Calculated properties

formula & symmetry & case & expt. & functional & remark & calculated band gap [eV] \\
\hline
L12 ScPd$_3$ & - & - & - & WC & - & 0.0 \\
Fe3Sn & - & (0001) film, about 8 Å thick, with Ge for the outermost Sn & - & r2SCAN meta-GGA & - & 0.0 \\
HfSnO$_4$ & I4$_1$md & (110) slab, 9.6 Å thick film & - & r2SCAN meta-GGA & - & 3.0 \\
Mg$_2$CdHg$_2$S$_5$ & I$\bar{4}$m2 & (100) slab, 4.1 Å thick film & - & HSEsol & doubtful: the cells may differ in a second way, such as a distortion that only some of them made, so their differences needn't come from the stated change & 2.8 \\
beta-Sn$_3$N$_4$ & P6$_3$/m & (0001) slab, 3.4 Å thick film & bulk Sn3N4 (γ, spinel, Fd-3m): band gap 1.55 eV & DFT (PBEsol) & doubtful: the cells may differ in a second way, such as a distortion that only some of them made, so their differences needn't come from the stated change & 1.2 \\
AgCuNiSn & - & (110) film, about 9 Å thick, with In for the outermost Sn & - & DFT (PBE) & - & 0.0 \\
Cs$_2$HgO$_2$ & I4/mmm & (110) slab, 9.6 Å thick film & - & DFT-LDA & - & 1.9 \\
rhombohedral perovskite BiAlO$_3$ & - & (11$\bar{2}$0) slab, 8.1 Å thick film & - & r2SCAN meta-GGA & - & 3.3 \\
zinc-blende HgSe & F-43m & (110) surface, 8.7 Å film & bulk HgSe (F-43m): band gap 0.0 eV (zero-gap material) & HSE06 hybrid DFT & - & 1.3 \\
Ga$_3$Al$_2$As$_4$Sb & R3m & (11$\bar{2}$0) slab, 8.2 Å thick film & - & vdW-DF-cx & - & 0.9 \\
MnSe$_2$ & Pa$\bar{3}$ & (001) slab, 5.8 Å thick film & - & DFT-LDA & not the ground state & 0.0 \\
CuPt-ordered Ga$_2$PAs & - & (11$\bar{2}$0) slab, 3.9 Å thick film & bulk GaP0.5As0.5 (alloy, F-43m): band gap 2.05 eV & PBE0@PBE & - & 3.0 \\
Mn$_3$Sn & P6$_3$/mmc & - & band gap 0 eV (a metal, no gap) & optB86b-vdW & - & 0.0 \\
NaCl & - & - & band gap 8.6 eV (NaCl structure) & HSEsol & - & 6.4 \\
In3AsSb2 & P3m1 & (11-20) surface, 4.5 Å film & - & DFT (PBEsol) & - & 1.2 \\
MnZnF$_2$Cl$_2$ & Cmmm & (100) slab, 10.2 Å thick film & - & DFT (PBEsol) & - & 0.8 \\